Computed values

crystal; system; theory; remark; shortest bond from adsorbate S to surface Cu [Å]
COS(ads) on clean Cu(111); adsorbed as the whole molecule, 1.14 per square nanometre; rev-vdW-DF2; at best metastable, as a reacted form is lower in r2SCAN+rVV10; 2.56